Calculated properties

DFT-HSE06 run on Nb4C3 in I4/mmm, on the lattice of W4C3 finished: density of states within about 0.2 eV of the Fermi energy = 0.304 states/eV per atom
DFT-HSE06 run on As4BeCdSi2 in I-4 finished: formation energy = -0.21 eV/atom